formula & symmetry & case & functional & remark & surface energy [J/m2] \\
\hline
MgNi$_{6}$Ga$_{8}$ & R$\bar{3}$ & (10$\bar{1}$1)-oriented surface, t$_{film}$ = 11.2 Å & SevenNet-l3i5 (machine-learned potential) & - & 1.2 \\
MnFe3Co2 & Cmmm & (010) surface, 11.9 Å film & r2SCAN meta-GGA & - & 2.7 \\
Ba$_{2}$Y$_{2}$Ge$_{2}$O & I4/mmm & (1 0 0)-oriented surface, t$_{film}$ = 4.6 Å & SevenNet-0 (machine-learned potential) & - & 0.5 \\
SbGaS2Te & Cc & (010) surface, 9.3 Å film & r2SCAN meta-GGA & doubtful: it includes the strain energy of another functional's geometry & 0.1 \\